Simulation summary

When a S-on-Se substitution (next to 1 Ga and 3 Zn) in AgZn2GaSe4 in Pm, monoclinic (1/16 substitution) is calculated with HSE06 hybrid DFT, the substitution energy is 0.02 eV.
When a Cl-on-O substitution (next to 2 Y) in BaY2O4 in Cmcm, orthorhombic (1/16 substitution) is calculated with HSE06 hybrid DFT, the substitution energy is 3.49 eV.
When a Cs-on-Fr substitution in FrScSe2 in P6_3/mmc, hexagonal (1/8 substitution) is calculated with r2SCAN+rVV10, the substitution energy is -0.19 eV.
When an I-on-Br substitution (site 1 of 2) in Sc4BBr3Cl2 in P-1, triclinic (1/9 substitution) is calculated with HSE06 hybrid DFT (remark: doubtful: it includes the strain energy of another functional's geometry), the substitution energy is 0.77 eV.
We ran rVV10 on a Pt-on-As substitution (6-fold site) in alpha-As2Te3 in C2/m, monoclinic (1/12 substitution) and found that its substitution energy is -0.44 eV.
When a Mn-on-Ti substitution in Ti2In in I4/mmm, tetragonal (1/18 substitution) is calculated with DFT (PBEsol), the substitution energy is 0.44 eV.
When a Ba-on-Sr substitution in Sr2Ag4GaSn3 in C222, orthorhombic (1/6 substitution) is calculated with DFT (PBEsol), the substitution energy is -0.12 eV.
We ran r2SCAN meta-GGA on a Pt-on-Au substitution (site 2 of 2) in Ca5Au4In in P4/mmm, tetragonal (1/16 substitution) and found that its substitution energy is -0.21 eV.